We ran SCAN on Au2Ge in Fm-3m (on the lattice of Au2Si) and found that its density of states within about 0.2 eV of the Fermi energy is 0.338 states/eV per atom and its average band velocity magnitude at EF is 12.21 10⁵ m/s.
We ran HSE on LiZrCu4 in F-43m and found that its calculated electronic band gap is 0.00 eV.
When TiSrP2O8 in P-3m1 is calculated with GGA-PBEsol (remark: doubtful), the hole conductivity effective mass (directional harmonic mean) is 1.952 m0.
We ran LDA on Sc2GaZn in Fm-3m (remark: without LO-TO splitting) and found that its ω_max(Γ) is 251 1/cm.
When Ir2AlGa in Fm-3m is calculated with GGA-PBEsol, the formation energy per atom is -0.65 eV atom⁻¹.
When Cu2PtPdO4 in P2/m (ε = -3% along [001], all other strain components zero) is calculated with r²SCAN, the density of states within about 0.2 eV of the Fermi energy is 0.689 states/eV per atom and the tension-positive uniaxial stress is -16.29 GPa.
We ran PET-OMat-S (machine-learned potential) on CeAsSb in P4/nmm and found that its average volume per atom is 25.6 Å³ per atom.
We ran GGA-PBEsol on Pt3Ti2 in Cmcm (+2.4% [001] uniaxial strain) and found that its density of states within about 0.2 eV of the Fermi energy is 0.634 states/eV per atom, its E(ε) − E(0) is 6.550 meV/atom and its tension-positive uniaxial stress is 5.960 GPa.
We ran MACE-MPA-0 (machine-learned potential) on Pt2Mg4YSr in Amm2 and found that its bulk modulus is 54 GPa.
When HfAc2N2O2 in I4/mmm is calculated with revTPSS, the average volume per atom is 16.4 Å³ per atom.
When SnCdCu4S6 in P2/m is calculated with GGA-PBEsol, the lowest optical phonon frequency at Γ (imaginary shown as negative) is 43.94 1/cm.
We ran BLYP on TiSc2Mg2 in I4/mmm (remark: doubtful: it includes the strain energy of another functional's geometry) and found that its formation energy per atom is -0.02 eV atom⁻¹.